Calculated properties

transition-state theory on ωB97M-V//r2SCAN+rVV10 run on hydroxyl-covered (-111) face of monoclinic-phase HfO2 with 2.3 singly coordinated and 2.3 bridging OH species per nm², reaction O-[C3H9Si]* + Hf(NMe2)4 → O-Hf(NMe2)3* + [C3H9Si]NMe2 (Hf(NMe2)4 = tetrakis(dimethylamido)hafnium) at a full inhibitor layer of (dimethylamino)trimethylsilane (bound by SiMe3(NMe2) + H* → SiC3H9* + C2H7N; 3.1 per nm²), 1.31 nm² cell, gas at 10 Pa (remark: not checked against measurements; from a constrained structure, not a true saddle; the final products' energy is unknown; with estimated vibrations) finished: log10(net TOF / s⁻¹) at 150 °C, without competing reactions = -38.9, log10(net TOF / s⁻¹) at 250 °C, without competing reactions = -33.1, log10(net TOF / s⁻¹) at 350 °C, without competing reactions = -29.2